{"formula": "sodium lithium copper oxide NaLiCu₂O₂", "sg": "Immm", "xc": "PBEsol+U", "remark": "doubtful: it includes the strain energy of another functional's geometry", "ΔH_mix relative to LiCuO (I4/mmm) and NaCuO (I4/mmm) [meV atom⁻¹]": 47.70}